First-principles data

When hexagonal NdPtIn intermetallic (space group P-62m, no. 189) is calculated with r²SCAN, the Bader partial charge averaged over Nd sites is 1.55 e, the Bader partial charge averaged over Pt sites is -1.66 e and the Bader partial charge averaged over In sites is 0.11 e. We ran r2SCAN+rVV10 on monoclinic barium silver bromide (BaAgBr3) (space group C2/m, no. 12) and found that its average Bader volume per Ag atom is 24.1 Å3, its average Bader volume per Ba atom is 27.3 Å3 and its average Bader volume per Br atom is 36.0 Å3. When monoclinic PdPt6Zn2 intermetallic (space group C2/m, no. 12) is calculated with r²SCAN, the Bader partial charge averaged over Pd sites is 0.04 e, the Bader partial charge averaged over Pt sites is -0.26 e and the Bader partial charge averaged over Zn sites is 0.75 e. When hexagonal Cs3SbF8 (space group P63mc, no. 186) is calculated with r²SCAN, the cesium 5p occupation number per atom is 5.9, the centroid of the occupied Cs 5p PDOS (E_VBM = 0) is -5.50 eV, the antimony 5s occupation number per atom is 0.7, the centroid of the occupied Sb 5s PDOS (E_VBM = 0) is -8.83 eV, the antimony 5p occupation number per atom is 0.8 and the centroid of the occupied Sb 5p PDOS (E_VBM = 0) is -5.50 eV. We ran r2SCAN+rVV10 on K2BiPuS4 (space group P2/m) and found that its average Bader volume per K atom is 20.9 Å3, its average Bader volume per Bi atom is 22.3 Å3, its average Bader volume per Pu atom is 20.8 Å3 and its average Bader volume per S atom is 32.4 Å3. We ran r²SCAN on monoclinic YPd3Zn9 intermetallic (space group C2/m, no. 12) and found that its Im ε_inter at ħω = 3 eV is 8.5 and its Im ε_inter at ħω = 5 eV is 6.3. When orthorhombic Sr3Pt3Zn intermetallic (space group Cmcm, no. 63) is calculated with r²SCAN, the second-order elastic constant C44 is 31.6 GPa, the second-order elastic constant C55 is 27.5 GPa and the second-order elastic constant C66 is 31.3 GPa. We ran r²SCAN on orthorhombic yttrium copper oxide (YCuO3) (space group Pbcm, no. 57) and found that its effective mass of electrons is 2.80 m_e. When C6H13O3PSe (space group Cc) is calculated with r²SCAN, the r2SCAN gap without SOC is 4.56 eV. We ran r²SCAN on Sc2TiNi4Si4 (space group Immm) and found that its abs(CQ) for Ti is 3.54 MHz, its highest pure quadrupole resonance frequency of titanium is 0.690 MHz, its principal component of the electric field gradient at the nickel site is -3.34 ×10²¹ V/m², its asymmetry parameter of the electric field gradient at Ni is 0.34, its abs(CQ) for Ni is 13.1 MHz and its highest pure quadrupole resonance frequency of nickel is 6.66 MHz. We ran r2SCAN+rVV10 on trigonal potassium barium oxide (K2BaO2) (space group P-3m1, no. 164) and found that its average volume per atom is 20.7 Å³ per atom. When hexagonal scandium titanium boride (Sc2TiB6) (space group P6/mmm, no. 191) is calculated with r²SCAN, the unscreened free-carrier plasma energy ħω_p is 4.84 eV, the lowest of the three principal unscreened plasma energies is 4.35 eV, the lowest bulk plasmon energy is 1.37 eV, the width of the transparency window above the plasmon is 0.00 eV, the absorptance averaged over the solar spectrum in the opaque limit is 48 % and the visible light transmittance of a 10 nm film is 26 %. When rhombohedral VFe2Ni intermetallic (space group R-3m, no. 166) is calculated with r²SCAN, the ρλ product along the least favorable axis is 17.0 ×10⁻¹⁶ Ω m² and the spin polarisation of the current is 8 %. When monoclinic thulium iron oxide (TmFe2O4) (space group C2/m, no. 12) is calculated with r2SCAN+U, the Pugh's ratio B/G is 2.63, the speed of longitudinal sound waves is 6.16 km/s, the S-wave velocity VS is 3.10 km/s, the mean acoustic wave velocity is 3.47 km/s, the Debye temperature TD is 448 K and the κph,min is 1.3 W m-1 K-1. When hexagonal Ni6ZnAl intermetallic (space group P-6m2, no. 187) is calculated with r²SCAN, the small-sphere absorption in water over the 400–700 nm range is 18 μm²/μm³ and the small-sphere absorption in water over the 700–1350 nm range is 3.5 μm²/μm³. We ran r²SCAN on tetragonal LaRuGa intermetallic (space group P4/nmm, no. 129) and found that its small-sphere absorption in water over the 400–700 nm range is 13 μm²/μm³ and its small-sphere absorption in water over the 700–1350 nm range is 4.6 μm²/μm³.